First-principles data

lutetium-doped wurtzite GaN (8.33% of cation sites), (0001) film, 0% epitaxial strain, one Ga44Lu4N48 SQS supercell; r2SCAN (remark: not checked against measurements); static dielectric constant perpendicular to c at fixed strain: 9.89; static relative permittivity εr along c at constant strain: 11.20
zincite (zinc(II) oxide), gold atom occupying a zinc lattice site, charge 0, spin 1/2, about Cs symmetry, nucleus: O with 3 Zn at 1.94 to 2.02 Å and 1 Au at 2.04 Å, 2.04 Å from the atom with the most spin, mean of 2 alike; HSE06; ¹⁷O A_iso: -11.3 MHz; anisotropic ¹⁷O hyperfine coupling constant b (A∥ = a + 2b): -15.9 MHz; ¹⁷O CQ: -3.42 MHz; quadrupolar asymmetry parameter ηQ: 0.35; N↑ − N↓ in the atom's Voronoi cell: 0.089 electrons; s-orbital spin population in the atom's PAW sphere: 0.002 electrons